Computed values

Crystal & System & Method & Remark & Result \\
\hline
β-Si3N4(0001) with 6.0 NH2 and 6.0 NH per nm² & etch step (*N)2(*NH)Si(CF3) + HF(g) → (*N)2SiF(CF3) + *NH2 (HF breaking the Si-N back bond (to *NH)), 1.50 nm² cell & HSE06-D3(BJ)//r2SCAN+rVV10 with a ωB97M-V cluster correction & not checked against measurements & initial-state adsorption energy E$_{ad}$ (negative for binding) -0.63 eV; E$_{rxn}$ (product minus isolated reactants) 1.32 eV \\
H-covered Si(001)-2×1, strained by +1.5% in its plane & reaction Si3H8(g) + H* → SiH3* + Si2H6(g) (exchange with a surface group; the molecule's Si atom gives one of its own H atoms to the leaving group, and takes the surface's) at a surface Si atom, 2.44 nm² cell & HSE06-D3(BJ)//r2SCAN+rVV10 & not checked against measurements & pre-reaction adsorption energy, negative when bound -0.67 eV; ΔE$_{rxn}$ from the separated reactants to the separated products -0.32 eV; E$_{rxn}$ with the gaseous product still adsorbed, relative to the separated reactants -0.69 eV; product desorption energy 0.37 eV \\
Si$_{0.5}$Ge$_{0.5}$(100)-(2×1):H surface (one H per dimer atom) & reaction Si-H* + ZnEt2 → Si-ZnEt* + C2H6 (ligand exchange on a hydrogen-ended surface), 1.22 nm² simulation cell & RPBE//r2SCAN+rVV10 & not checked against measurements; one random arrangement of the alloy & pre-reaction adsorption energy, negative when bound 0.46 eV; ΔE$_{rxn}$ from the separated reactants to the separated products -0.87 eV; E$_{rxn}$ with the gaseous product still adsorbed, relative to the separated reactants -0.58 eV; product desorption energy -0.29 eV \\
clean GaAs(001)-c(4×4)β & reaction H2S(g) → SH* + H* (dissociative adsorption) at the two atoms of one dimer (bare As and bare As), the dimer is the middle one of its block, 1.28 nm² cell & RPBE//r2SCAN+rVV10 & not checked against measurements & pre-reaction adsorption energy, negative when bound 0.09 eV; energy change on going from the separated reactants to the product 1.23 eV \\
YF3(010) & ligand transfer F* + SiCl2(CH3)2 → Cl* + SiFCl(CH3)2, which hands Cl to a top Y atom (originally bonded to 8 F), 1.66 nm² cell & rev-vdW-DF2//r2SCAN+rVV10 & not checked against measurements & binding energy of the reactant on the surface before reaction (negative if bound) -0.45 eV; ΔE$_{rxn}$ (separated reactants → separated products) -0.26 eV; energy change from the separated reactants to the products as adsorbed, desorption not included -0.82 eV; E$_{des}$ of the gaseous product 0.56 eV \\
amorphous InGaZnO$_4$ surface with an OH density of 6.9 nm⁻² & reaction O-InCl2* + H2O → O-InCl(OH)* + HCl (co-reactant's ligand exchange; following O-H* + InCl3 → O-InCl2* + HCl; the grafted In is bonded to three O of the surface), 1.16 nm² simulation cell & ωB97M-V//r2SCAN+rVV10 & not checked against measurements; one patch of a glass that a learned potential made & pre-reaction adsorption energy, negative when bound -1.03 eV; ΔE$_{rxn}$ from the separated reactants to the separated products 0.62 eV \\
α-cristobalite SiO$_2$(101) with single silanols (one OH per surface Si) at 4.9 per nm² & reaction B-O-H* + HfCl4 → B-O-HfCl3* + HCl (next cycle's ligand exchange; following O-H* + BCl3 → O-BCl2* + HCl and then O-BCl2* + H2O → O-BCl(OH)* + HCl and then O-BCl(OH)* + H2O → O-B(OH)2* + HCl; the grafted B is bonded to one O of the surface), 1.63 nm² simulation cell & rev-vdW-DF2//r2SCAN+rVV10 & not checked against measurements & pre-reaction adsorption energy, negative when bound -0.86 eV; ΔE$_{rxn}$ from the separated reactants to the separated products -0.02 eV; ΔE$_{rxn}$ from the separated reactants to the separated products, at the most favourable site found -0.21 eV; E$_{rxn}$ with the gaseous product still adsorbed, relative to the separated reactants -0.50 eV; product desorption energy 0.48 eV \\
hydrogen-terminated Si(001)-2×1 surface with one carbon atom just beneath the reaction site & reaction Si2H6(g) + H* → SiH3* + SiH4(g) (exchange with a surface group; the molecule's Si atom gives one of its own H atoms to the leaving group, and takes the surface's) at a surface Si atom, 2.36 nm² simulation cell & r2SCAN+rVV10 & not checked against measurements & pre-reaction adsorption energy, negative when bound -0.30 eV; ΔE$_{rxn}$ from the separated reactants to the separated products -0.16 eV; E$_{rxn}$ with the gaseous product still adsorbed, relative to the separated reactants -0.31 eV; product desorption energy 0.16 eV \\
clean AlN(11-20) & reaction Al(CH3)3(g) → Al(CH3)2* + CH3* (dissociative adsorption; Al(CH3)2 goes to the N atom and CH3 to the Al atom) at two bonded surface atoms (bare Al and bare N), 1.07 nm² cell & HSE06-D3(BJ)//r2SCAN+rVV10 & not checked against measurements & pre-reaction adsorption energy, negative when bound -3.25 eV \\
hydroxylated monoclinic ZrO$_2$($\bar{1}$11) surface with a bridging OH density of 4.5 nm⁻² & reaction O-H* + Zr(NMe2)4 → O-Zr(NMe2)3* + HNMe2 (first ligand exchange), 1.33 nm² simulation cell & ωB97M-V//r2SCAN+rVV10 & not checked against measurements & pre-reaction adsorption energy, negative when bound -3.32 eV; ΔE$_{rxn}$ from the separated reactants to the separated products -2.89 eV; ΔE$_{rxn}$ from the separated reactants to the separated products, at the most favourable site found -3.42 eV; E$_{rxn}$ with the gaseous product still adsorbed, relative to the separated reactants -3.67 eV; product desorption energy 0.78 eV \\
fluorinated ($\bar{1}$11) surface of monoclinic HfO$_2$ with 18.3 F atoms per nm² & ligand transfer F* + GaCl3 → Cl* + GaFCl2, which hands Cl to a top Hf atom (originally bonded to 5 F and 3 O), in-plane supercell area: 1.31 nm2 & HSE06-D3(BJ)//r2SCAN+rVV10 & not checked against measurements; the starting site has a lower form; the surface is metastable, as it has a lower form & binding energy of the reactant on the surface before reaction (negative if bound) -1.04 eV \\
β-phase Ga$_2$O$_3$(010) surface after hydroxylation, with areal densities of 5.8 nm⁻² for terminal OH and 5.8 nm⁻² for bridging OH & reaction O-H* + MoO2Cl2 → O-MoO2Cl* + HCl (first ligand exchange), 1.37 nm² simulation cell & ωB97M-V//r2SCAN+rVV10 & not checked against measurements & pre-reaction adsorption energy, negative when bound -1.75 eV; ΔE$_{rxn}$ from the separated reactants to the separated products -0.88 eV; ΔE$_{rxn}$ from the separated reactants to the separated products, at the most favourable site found -1.28 eV; E$_{rxn}$ with the gaseous product still adsorbed, relative to the separated reactants -1.27 eV; product desorption energy 0.40 eV \\
Si(001)-2×1 with H background coverage around the reaction site and one As atom just beneath that site & reaction Ge2H6(g) → GeH3* + GeH3* (dissociative adsorption) at the two atoms of one dimer (bare Si and bare Si), 2.36 nm² simulation cell & r2SCAN+rVV10 & not checked against measurements & pre-reaction adsorption energy, negative when bound -0.42 eV; energy change on going from the separated reactants to the product -1.76 eV \\
(01$\bar{1}$2) InF$_3$ surface & ligand transfer F* + SiHCl(CH3)2 → Cl* + SiHF(CH3)2, which hands Cl to a top In atom (originally bonded to 6 F), in-plane supercell area: 1.17 nm2 & HSE06-D3(BJ)//r2SCAN+rVV10 & not checked against measurements & binding energy of the reactant on the surface before reaction (negative if bound) -0.51 eV; ΔE$_{rxn}$ (separated reactants → separated products) -0.74 eV; energy change from the separated reactants to the products as adsorbed, desorption not included -1.22 eV; E$_{des}$ of the gaseous product 0.48 eV \\
otherwise adsorbate-free InP(001) in the 2×4 mixed-dimer structure & reaction AsH3(g) + Cl* → AsH2* + HCl(g) (exchange with a surface group; the molecule's H atom bonds to the surface group's Cl atom, and the rest of the molecule stays on the surface) at a surface In atom, H bonded to a neighbouring P, A = 2.77 nm² per cell & RPBE//r2SCAN+rVV10 & not checked against measurements & pre-reaction adsorption energy, negative when bound 0.02 eV; ΔE$_{rxn}$ from the separated reactants to the separated products 0.97 eV; E$_{rxn}$ with the gaseous product still adsorbed, relative to the separated reactants 0.89 eV; product desorption energy 0.08 eV \\
clean Ge(001)-2×1 & reaction SiH3CH3(g) → SiH2CH3* + H* (dissociative adsorption) at neighbouring atoms of two dimers in one row (bare Ge and bare Ge), 2.56 nm² cell & rev-vdW-DF2//r2SCAN+rVV10 & not checked against measurements & pre-reaction adsorption energy, negative when bound -0.40 eV; energy change on going from the separated reactants to the product -1.09 eV \\